compound; case; method; remark; result
amorphous Si3N4 with 4.3 NH2 and 4.3 NH per nm²; reaction NH2* + BuSH → SBu* + NH3 (BuSH = butanethiol), 1.16 nm² cell; HSE06-D3(BJ)//r2SCAN+rVV10; "r2SCAN+rVV10 missed its lab check on barriers; its edge-sharing tetrahedra may be unusually reactive; one patch of a glass that a learned potential made; the slab has a lower form"; "Ea from the adsorbed state 1.03 eV; apparent barrier (transition state vs. separated reactants) 0.14 eV"
clean m-ZrO2(-111); ligand transfer O* + SOCl2 → O-SOCl* + Cl*, which hands Cl to a top Zr atom (originally bonded to 6 O), A = 1.33 nm² per surface cell; r2SCAN+rVV10; "not checked against measurements; the ligand ends on another atom"; "intrinsic activation energy (relative to the adsorbed reactant) 0.06 eV; energy of the transition state relative to the isolated reactants -1.17 eV; barrier height for the reverse reaction 2.07 eV; overall activation energy, taken as the largest climb from any state to a later one 0.06 eV"
bare TiN(100); "reaction iPrOH → C3H7O* + H* (by C-H scission, with the H going to the surface's N; iPrOH = isopropanol), 1.16 nm² cell"; r2SCAN+rVV10; "this method missed its lab check on barriers; its electronic state is in doubt"; "Ea from the adsorbed state 1.25 eV; apparent barrier (transition state vs. separated reactants) 0.30 eV"
AlN(0001)-2x2 (clean, with Al adatoms); "reaction H2O(g) → OH* + H* (dissociative adsorption; OH goes to the Al rest atom and H to the Al adatom) at an adatom and the nearest rest atom (bare Al and bare Al), lateral cell size 1.00 nm²"; r2SCAN+rVV10; this method missed its lab check on barriers; "Ea (from the adsorbed state) 0.32 eV; ΔE‡ relative to separated reactants -1.55 eV; reverse activation barrier Ea,r 1.22 eV"
α-quartz SiO2(0001) with 9.7 geminal silanols per nm²; etch step (*O)2SiF2 + HF(g) → (*O)SiF3 + *OH (HF breaking the Si-O back bond, with a neighbouring group of the surface as the proton's relay), 1.44 nm² cell; rev-vdW-DF2//r2SCAN+rVV10; "r2SCAN+rVV10 missed its lab check on barriers; a higher saddle may lie on the way; the saddle covers only a later part of the step"; "intrinsic activation energy (relative to the adsorbed reactant) 1.07 eV; energy of the transition state relative to the isolated reactants 0.56 eV"
a-TiO2 with a surface OH coverage of 4.1 per nm²; reaction OH* + EtOH → OEt* + H2O (EtOH = ethanol), slab cell with a surface area of 1.46 nm²; rev-vdW-DF2//r2SCAN+rVV10; "r2SCAN+rVV10 missed its lab check on barriers; a lower path may exist; one patch of a glass that a learned potential made; the saddle may be that of another motion"; "Ea from the adsorbed state 0.46 eV; apparent barrier (transition state vs. separated reactants) -0.61 eV"
HfAl2O5 (amorphous); reaction Al-O + NH3 → Al-NH2 + H-O of one molecule with one Al-O bond, one bond chosen as representative, 1.82 Å long, coordination 5 O at the attacked Al and 3 Al at the leaving O, angles to the bond at that O 98° and 132°; r2SCAN+rVV10; "barely checked against measurements; a learned potential made the glass; other bonds change too; probably about 0.2 eV too low, to judge by coupled cluster on molecules; the search is unsure in glasses with a metal; includes the molecule's move from another atom, where it may react more easily; the attacked bond doesn't fully break"; transition-state energy above the molecule's lowest state beside the bond 1.55 eV
chlorine-terminated Si(001)-2×1 surface; "reaction GeH4(g) + Cl* → GeH3* + HCl(g) (exchange with a surface group; the two bonds swap partners) at a surface Si atom, lateral cell area of 2.36 nm²"; RPBE//r2SCAN+rVV10; not checked against measurements; "activation barrier from the adsorbed state 2.49 eV; apparent activation energy (TS relative to the separated reactants) 2.57 eV; reverse reaction barrier relative to the adsorbed product state 1.07 eV"
clean Si(001)-2×1; "reaction SiH4(g) → SiH3* + H* (dissociative adsorption; SiH3 goes to the P atom and H to the Si atom) at the two atoms of one dimer (bare Si and bare P), 2.36 nm² cell"; rev-vdW-DF2//r2SCAN+rVV10; r2SCAN+rVV10 missed its lab check on barriers; "activation barrier from the adsorbed state 0.28 eV; apparent activation energy (TS relative to the separated reactants) 0.15 eV; reverse activation barrier Ea(rev) 1.63 eV; overall reaction barrier, maximum energy rise from any state to a subsequent state 0.28 eV"
Ge(111), with one Cl on each top Ge atom; etch step (*Ge)3GeCl + H2O(g) → (*Ge)3Ge(OH) + HCl(g) (H2O replacing Cl), 1.25 nm² cell; HSE06-D3(BJ)//r2SCAN+rVV10 with a CCSD(T) cluster correction; r2SCAN+rVV10 missed its lab check on barriers; "energy barrier from the adsorbed reactants to the transition state 1.08 eV; E(TS) − E(separated reactants) 0.98 eV; activation energy of the reverse reaction starting from the adsorbed products 0.68 eV; maximum energy increase from any state to any later state along the reaction path, counting desorption 1.08 eV"
hydrogen-covered (000-1) face of 4H-SiC with bilayer-high surface steps; reaction CH3(g) + H* → CH4(g) (abstraction by a radical) at a surface Si atom at a step's edge, lateral cell area of 2.62 nm²; ωB97M-V//r2SCAN+rVV10 with a CCSD(T) cluster correction; r2SCAN+rVV10 missed its lab check on barriers; "activation barrier from the adsorbed state 0.35 eV; apparent activation energy (TS relative to the separated reactants) 0.21 eV; reverse reaction barrier relative to the adsorbed product state 1.12 eV; energetic span δE, max(Ej − Ei) with state j after state i, desorption included 0.35 eV"
GaN(10-10) passivated with a single OH on every outermost Ga and a single H on every outermost N; etch step *Ga + *OH + HCl(g) + H2O(g) → *Ga-Cl + H2O(g) + H2O(g) (HCl turning OH into H2O, with H2O as the proton's relay), 0.99 nm² slab model; HSE06-D3(BJ)//r2SCAN+rVV10; not checked against measurements; "activation barrier (from an intermediate) 0.29 eV; E(TS) − E(separated reactants) -1.02 eV; activation energy of the reverse reaction starting from the adsorbed products 0.50 eV; maximum energy increase from any state to any later state along the reaction path, counting desorption 0.86 eV"
bare amorphous HfO2; ligand transfer O* + PCl3 → O-PCl2* + Cl*, which hands Cl to a top Hf atom (originally bonded to 5 O), 1.19 nm² cell; r2SCAN+rVV10; "not checked against measurements; a lower path may exist; no saddle was found; one patch of a glass that a learned potential made"; forward activation energy, relative to the initial state (IS) 0.00 eV
GaF3(01-12) at its fivefold site; ligand transfer F* + SiCl2(CH3)2 → Cl* + SiFCl(CH3)2, which hands Cl to a top Ga atom (originally bonded to 5 F), A = 2.01 nm² per surface cell; ωB97M-V//r2SCAN+rVV10; r2SCAN+rVV10 missed its lab check on barriers; "intrinsic activation energy (relative to the adsorbed reactant) 0.45 eV; energy of the transition state relative to the isolated reactants -0.62 eV; activation energy of the reverse reaction, measured from the adsorbed products 1.02 eV"
Mo(110) with a terrace I density of 0.9 per nm²; etch step *MoI2 + *I → MoI3(g) (the Mo is an adatom, and takes I from the terrace), A = 1.12 nm² per surface cell; r2SCAN+rVV10; not checked against measurements; "activation energy barrier 0.37 eV; activation energy of the reverse reaction, measured from the adsorbed products 0.03 eV"
clean (0001) surface of ruthenium; "reaction SiMe2Cl2 → SiC2H6* + Cl* + Cl* (in which further bonds part too; SiMe2Cl2 = dichlorodimethylsilane), slab cell with a surface area of 1.01 nm²"; optB88-vdW//r2SCAN+rVV10; r2SCAN+rVV10 missed its lab check on barriers; "Ea from the adsorbed state 0.52 eV; apparent barrier (transition state vs. separated reactants) -0.20 eV"